| Compound | Theory | Remark | Result |
|---|---|---|---|
| Pnma BaH2(100) on P4mm BaTiO3(100) | r2SCAN+rVV10 | - | work of separation W_sep 1.91 J/m^2; closest atomic contact across the interface 1.84 Å; dipole potential step across the interface -0.333 eV |
| film of body-centered cubic K (110) on orthorhombic HfSi (110), fit 3 | r2SCAN+rVV10 | - | work of separation W_sep 0.878 J/m^2; closest atomic contact across the interface 3.30 Å; contact potential difference Φ(K) − Φ(HfSi) -1.41 eV |
| film of cubic CoSi2 (110) on hexagonal NbSi2 (10-10), fit 2 | r2SCAN+rVV10 | - | work of separation W_sep 3.23 J/m^2; closest atomic contact across the interface 2.32 Å; contact potential difference Φ(CoSi2) − Φ(NbSi2) 1.37 eV |
| film of benitoite-type BaTiSi3O9 (11-20) on tetragonal SnO2 (101) | r2SCAN+rVV10 | - | work of separation W_sep 1.27 J/m^2; closest atomic contact across the interface 1.65 Å; dipole potential step across the interface -0.148 eV |
| Fm-3m Au(111) on P63/mmc PtSb(10-10), fit 4 | r2SCAN+rVV10 | - | work of separation W_sep 1.42 J/m^2; closest atomic contact across the interface 2.62 Å; contact potential difference Φ(Au) − Φ(PtSb) 0.593 eV |
| film of ζ-Fe2N-type W2C (010) on trigonal CaSb2O6 (10-11) | r2SCAN+rVV10 | this method failed a lab check: work of separation | work of separation W_sep 3.08 J/m^2 |
| film of cubic TiRu (111) on monoclinic AlGa3N4 (010) [wurtzite (11-20)] | r2SCAN+rVV10 | this method failed a lab check: work of separation | work of separation W_sep 3.29 J/m^2 |
| film of orthorhombic Ag3Sn (001) on trirutile-type MgTa2O6 (100) | r2SCAN+rVV10 | this method failed a lab check: work of separation | work of separation W_sep 0.473 J/m^2 |
| film of orthorhombic PdSi (101) on cubic GaAs (110) | r2SCAN+rVV10 | this method failed a lab check: work of separation | work of separation W_sep 1.19 J/m^2 |
| Fm-3m Cu(100) on P-1 HfZrO4(001) [baddeleyite (001)] | r2SCAN+rVV10 | this method failed a lab check: work of separation | work of separation W_sep 1.30 J/m^2 |
| film of rhombohedral NaBiO3 (0001) on trigonal MgI2 (0001) | r2SCAN+rVV10 | - | work of separation W_sep 0.203 J/m^2; closest atomic contact across the interface 3.05 Å; dipole potential step across the interface -0.301 eV |
| Au (001) on a C-terminated WC (0001) substrate | r2SCAN+rVV10 | - | work of separation W_sep 2.70 J/m^2; work of adhesion W_ad (at most 2γ_metal) 2.70 J/m^2; film–substrate separation 1.64 Å |
| film of 3C-Ag (111) on trigonal MgCl2 (0001) | r2SCAN+rVV10 | this method failed a lab check: work of separation | work of separation W_sep 0.282 J/m^2 |
| Pm-3m HfRu(110) on P63/mmc Hf2S(0001), fit 4 | r2SCAN+rVV10 | - | work of separation W_sep 4.16 J/m^2; closest atomic contact across the interface 2.69 Å; contact potential difference Φ(HfRu) − Φ(Hf2S) -0.0434 eV |
| film of tetragonal SrS2 (100) on tetragonal CuGaS2 (101) | r2SCAN+rVV10 | - | work of separation W_sep 0.833 J/m^2; closest atomic contact across the interface 2.17 Å; dipole potential step across the interface -0.699 eV |
| film of CsCl-type YAg (100) on cubic Ir (100) | r2SCAN+rVV10 | - | work of separation W_sep 4.90 J/m^2; closest atomic contact across the interface 2.52 Å; contact potential difference Φ(YAg) − Φ(Ir) -2.42 eV |